First-principles data

optB86b-vdW predicts that neutral antisite tungsten on the niobium sublattice in WNbS4 (P-6m2, no. 187) (cell size N_atoms = 24) has an electronic DOS in a window of about ±0.4 eV centered on the Fermi energy of 0.285 states/eV per atom.

LDA gives GaIn3As2N2 (Pm, no. 6) an electronic DOS in a window of about ±0.4 eV centered on the Fermi energy of 0.094 states/eV per atom.

revPBE gives neutral hydrogen in an interstitial position in ordered Si2.5Ge1.5C (R3m, no. 160) (cell size N_atoms = 30) an electronic DOS in a window of about ±0.4 eV centered on the Fermi energy of 0.139 states/eV per atom.

GGA-PBE gives a neutral vacant silicon site (next to 2 Si, 3 Ti and 4 Zr) in ordered Zr0.5Ti0.5Si (Pmn21, no. 31) (cell size N_atoms = 32) an electronic DOS in a window of about ±0.4 eV centered on the Fermi energy of 0.520 states/eV per atom.

r²SCAN+rVV10 gives W2GeSi3 (Amm2) an electronic DOS in a window of about ±0.4 eV centered on the Fermi energy of 0.123 states/eV per atom.

r²SCAN gives Sr2VTaO6 (P4/mmm) an electronic DOS in a window of about ±0.4 eV centered on the Fermi energy of 0.153 states/eV per atom, a spin polarization ratio near the Fermi energy of 97.78 % and a maximum atom-resolved spin moment of 1.771 Bohr magnetons.

r²SCAN predicts that the neutral nitrogen self-interstitial in TiZrHfN3 (P3m1, no. 156) (biaxial ε∥ = +1.5% on (0001), 24 atoms/cell) has an electronic DOS in a window of about ±0.4 eV centered on the Fermi energy of 0.313 states/eV per atom.

GGA-PBEsol gives Pt3Au (Pm-3m) an electronic DOS in a window of about ±0.4 eV centered on the Fermi energy of 1.063 states/eV per atom, a Drude plasma energy ħω_p averaged over directions of 6.960 eV and an orientationally averaged ρλ figure of merit of 6.170 10⁻¹⁶ Ω m².